formula, symmetry, method, "electrons per atom (filled shells, V 3d)", "band centre from the Fermi level (filled shells, V 3d) [eV]", "electrons per atom (filled shells, Cu 3d)", "band centre from the Fermi level (filled shells, Cu 3d) [eV]", "electrons per atom (filled shells, Au 5d)", "band centre from the Fermi level (filled shells, Au 5d) [eV]"
Au5Cu4V, P4/mmm, r2SCAN, 3.9, -1.46, 9.8, -2.55, 9.7, -4.95